According to r2SCAN, hexagonal intermetallic Mg3La3NiPd2 (P-62m) (-1% isotropic strain within the (10-10) plane) has a V/N of 23.3 Å3/atom.
At the PET-OMAD-S (machine-learned potential) level, Ru3Pt2Ag (Cm) shows a V/N of 14.4 Å3/atom.